Simulation summary

Task: estimate the transition-state theory on r2SCAN+rVV10 result for the reaction [C4H9O3P]H* + Hf(OtBu)4 → [C4H9O3P]Hf(OtBu)3* + tBuOH (Hf(OtBu)4 = tetrakis(tert-butoxo)hafnium) at a full inhibitor layer of butylphosphonic acid (bound by BuPO3H2 + OH* → PC4H10O3* + H2O; 3.4 per nm²) on a-SiO2 slab with 4.1 surface OH per nm² (at a gas pressure of 10 Pa, in a 1.45 nm² simulation cell) (remark: not checked against measurements; a chelated product may be lower; from a constrained structure, not a true saddle; one patch of a glass that a learned potential made; the slab has a lower form; the top may be a constrained point on the way into the layer; with estimated vibrations).
Answer: log10 k_r (reverse reaction, k_r in s⁻¹) at 250 °C 11.4

Q: What does transition-state theory on rev-vdW-DF2//r2SCAN+rVV10 give for the reaction MoO2Cl2 → MoOCl2* + O* at a full inhibitor layer of acetylacetone (enol) (bound by Hacac → C5H7O2* + ½ H2; 2.7 per nm²) on pristine Co(0001) (at a gas pressure of 10 Pa, in a 1.47 nm² simulation cell) (remark: not checked against measurements; from a constrained structure, not a true saddle; the inhibitors move aside, over an unknown barrier; the top may be a constrained point on the way into the layer; with estimated vibrations)?
A: The log10 k_r (reverse reaction, k_r in s⁻¹) at 400 °C is 6.0.

Task: estimate the transition-state theory on r2SCAN+rVV10 result for the reaction MoCl5 → MoCl4* + Cl* at a full inhibitor layer of butyl(dimethylamino)dimethylsilane (bound by SiMe2(nBu)(NMe2) → SiC8H20N* + ½ H2; 2.0 per nm²), less one molecule per cell, on bare W(110) (1.48 nm² cell, gas at 10 Pa) (remark: not checked against measurements; from a constrained structure, not a true saddle; other bonds change too; with estimated vibrations).
Answer: log10 k_r (reverse reaction, k_r in s⁻¹) at 400 °C 7.7

Task: estimate the transition-state theory on rev-vdW-DF2//r2SCAN+rVV10 result for the reaction MoO2Cl2 → MoO2Cl* + Cl* at a full inhibitor layer of ethanethiol (bound by EtSH → C2H5S* + ½ H2; 5.0 per nm²), less one molecule per cell, on bare TiN(100) surface (at a gas pressure of 10 Pa, in a 1.78 nm² simulation cell) (remark: not checked against measurements; from a constrained structure, not a true saddle; its electronic state is in doubt; other bonds change too; the inhibitors move aside, over an unknown barrier; with estimated vibrations).
Answer: log10 k_r (reverse reaction, k_r in s⁻¹) at 400 °C 7.2

Q: What does transition-state theory on rev-vdW-DF2//r2SCAN+rVV10 give for the reaction Ru(PhEt)(Et-chd) → C16H21Ru* + H* (by C-H scission; Ru(PhEt)(Et-chd) = (1-ethyl-1,4-cyclohexadiene)(ethylbenzene)ruthenium) on pristine Mo(110) (at a gas pressure of 10 Pa, in a 1.12 nm² simulation cell) (remark: this method missed its lab check on sticking probabilities; crowded by its periodic images)?
A: The log10 k_r (reverse reaction, k_r in s⁻¹) at 250 °C is 6.4 and the decadic logarithm of the reaction probability per incident molecule at 250 °C is 0.0.

Task: estimate the transition-state theory on optB88-vdW//r2SCAN+rVV10 result for the reaction C5HF6O2* + H2 → Hhfac + H* at a full inhibitor layer of hexafluoroacetylacetone (enol) (bound by Hhfac + OH* → C5HO2F6* + H2O; 2.7 per nm²) on a-Al2O3 slab with 7.2 surface OH per nm² (at a gas pressure of 10 Pa, in a 1.11 nm² simulation cell) (remark: r2SCAN+rVV10 missed its lab check on layers' densities and losses; one patch of a glass that a learned potential made; the slab has a lower form).
Answer: log10 k_r (reverse reaction, k_r in s⁻¹) at 250 °C 12.4, E_a for desorption of the gaseous product (Arrhenius, 250 °C) 0.68 eV, lg(k_des/s⁻¹) for gaseous product desorption, T = 250 °C 11.4 and decadic logarithm of the reaction probability per incident molecule at 250 °C -21.1

Q: What does transition-state theory on rev-vdW-DF2//r2SCAN+rVV10 give for the reaction RuO4 → RuO4 (which only trades O with the surface, and is left with no bond to it) on amorphous WO3 with 4.1 OH per nm² (a model of tungsten's native oxide) (1.46 nm² cell, gas at 10 Pa) (remark: this method missed its lab check on sticking probabilities; a product has no bond to the surface, and might desorb; one patch of a glass that a learned potential made; the saddle covers only part of the step; the saddle may be that of another motion)?
A: The log10 k_r (reverse reaction, k_r in s⁻¹) at 250 °C is 2.1.

Task: estimate the transition-state theory on rev-vdW-DF2//r2SCAN+rVV10 result for the reaction NH2* + FC6H4NH2 → C6H5FN* + NH3 on amorphous Si3N4 with 4.3 NH2 and 4.3 NH per nm² (1.16 nm² cell, gas at 10 Pa) (remark: this method missed its lab check on sticking probabilities; its edge-sharing tetrahedra may be unusually reactive; one patch of a glass that a learned potential made; the slab has a lower form; with estimated vibrations).
Answer: log10 k_r (reverse reaction, k_r in s⁻¹) at 250 °C -2.8 and decadic logarithm of the reaction probability per incident molecule at 250 °C -14.6

Q: What does transition-state theory on rev-vdW-DF2//r2SCAN+rVV10 give for the reaction O-[C5H13O2Si]* + Hf(OtBu)4 → O-Hf(OtBu)3* + [C5H13O2Si]OtBu* (Hf(OtBu)4 = tetrakis(tert-butoxo)hafnium) at a full inhibitor layer of trimethoxy(propyl)silane (bound by Si(nPr)(OMe)3 + H* → SiC5H13O2* + CH4O; 2.5 per nm²) on a-HfO2 slab with 6.7 surface OH per nm² (at a gas pressure of 10 Pa, in a 1.19 nm² simulation cell) (remark: not checked against measurements; a higher saddle may lie on the way; an unconfirmed saddle; one patch of a glass that a learned potential made; other bonds change too; with estimated vibrations)?
A: The log10 k_r (reverse reaction, k_r in s⁻¹) at 250 °C is 4.4.

Task: estimate the transition-state theory on optB88-vdW//r2SCAN+rVV10 result for the reaction O-H* + Ru(EtCp)2 → O-Ru(EtCp)* + EtCpH (Ru(EtCp)2 = bis(ethylcyclopentadienyl)ruthenium) at a full inhibitor layer of aniline (bound by aniline + OH* → C6H6N* + H2O; 3.9 per nm²), less one molecule per cell, on a-Ta2O5 slab with 4.7 surface OH per nm² (at a gas pressure of 10 Pa, in a 1.27 nm² simulation cell) (remark: not checked against measurements; from a constrained structure, not a true saddle; one patch of a glass that a learned potential made; the slab has a lower form; with estimated vibrations).
Answer: log10 k_r (reverse reaction, k_r in s⁻¹) at 250 °C 11.7

Q: What does transition-state theory on r2SCAN+rVV10 give for the reaction MoO2Cl2 → MoO2Cl* + Cl* at a full inhibitor layer of pyridine (bound by pyridine → C5H4N* + H*; 3.8 per nm²), less one molecule per cell, on bare C54-TiSi2(001) slab (at a gas pressure of 10 Pa, in a 1.57 nm² simulation cell) (remark: not checked against measurements; from a constrained structure, not a true saddle; other bonds change too; the slab has a lower form; with estimated vibrations)?
A: The log10 k_r (reverse reaction, k_r in s⁻¹) at 400 °C is 11.6.

Q: What does transition-state theory on rev-vdW-DF2//r2SCAN+rVV10 give for the reaction CoCp(CO)2 → Co(C5H5)(CO)* + CO* (CoCp(CO)2 = dicarbonyl(cyclopentadienyl)cobalt) at a full inhibitor layer of acetylacetone (enol) (bound by Hacac → C5H7O2* + ½ H2; 2.5 per nm²), less one molecule per cell, on pristine Ru(0001) (at a gas pressure of 10 Pa, in a 1.57 nm² simulation cell) (remark: not checked against measurements; from a constrained structure, not a true saddle; its electronic state is in doubt; with estimated vibrations)?
A: The log10 k_r (reverse reaction, k_r in s⁻¹) at 250 °C is 9.2.

Task: estimate the transition-state theory on rev-vdW-DF2//r2SCAN+rVV10 result for the reaction RuCp2 → C10H9Ru* + H* (by C-H scission; RuCp2 = bis(cyclopentadienyl)ruthenium) on bare Pt(111) (1.07 nm² cell, gas at 10 Pa) (remark: this method missed its lab check on sticking probabilities; a higher saddle may lie on the way; its electronic state is in doubt; with estimated vibrations).
Answer: log10 k_r (reverse reaction, k_r in s⁻¹) at 250 °C 8.4 and decadic logarithm of the reaction probability per incident molecule at 250 °C 0.0

Q: What does transition-state theory on optB88-vdW//r2SCAN+rVV10 give for the reaction O-H* + RuO4 → O-RuO3(OH)* on a-Si2N2O with mixed termination (1.7 NH2 + 3.4 OH + 3.4 NH per nm²) (at a gas pressure of 10 Pa, in a 1.18 nm² simulation cell) (remark: r2SCAN+rVV10 missed its lab check on sticking probabilities; its edge-sharing tetrahedra may be unusually reactive; one patch of a glass that a learned potential made; the slab has a lower form)?
A: The log10 k_r (reverse reaction, k_r in s⁻¹) at 250 °C is 11.0.

Q: What does transition-state theory on HSE06-D3(BJ)//r2SCAN+rVV10 give for the reaction O-H* + Hf(NMe2)4 → O-Hf(NMe2)3* + HNMe2 (Hf(NMe2)4 = tetrakis(dimethylamido)hafnium) at a full inhibitor layer of acetic acid (bound by AcOH + OH* → C2H3O2* + H2O; 4.5 per nm²), less one molecule per cell, on hydroxylated monoclinic ZrO2 (-111) surface with a bridging OH density of 4.5 nm⁻² (at a gas pressure of 10 Pa, in a 1.33 nm² simulation cell) (remark: not checked against measurements; from a constrained structure, not a true saddle; with estimated vibrations)?
A: The log10 k_r (reverse reaction, k_r in s⁻¹) at 250 °C is 9.8 and the decadic logarithm of the reaction probability per incident molecule at 250 °C is -2.3.

Task: estimate the transition-state theory on HSE06-D3(BJ)//r2SCAN+rVV10 result for the reaction HfCl4 → HfCl3* + Cl* on a-InGaZnO4 slab with 6.9 surface OH per nm² (at a gas pressure of 10 Pa, in a 1.16 nm² simulation cell) (remark: r2SCAN+rVV10 missed its lab check on sticking probabilities; a lower path may exist; an unconfirmed saddle; one patch of a glass that a learned potential made; other bonds change too; the slab has a lower form; with estimated vibrations).
Answer: log10 k_r (reverse reaction, k_r in s⁻¹) at 250 °C -0.1